AgTa₃ (Cmmm); r²SCAN; near-Fermi-level density of states (DOS, window half-width ≈ 0.2 eV): 0.786 states/eV per atom; ⟨v_F⟩: 4.073 10⁵ m/s; orientationally averaged unscreened plasma frequency: 5.394 eV; direction-averaged ρλ: 9.408 10⁻¹⁶ Ω m²